r²SCAN run on monoclinic KYbW2O8 finished: electron band mass = 44.00 m₀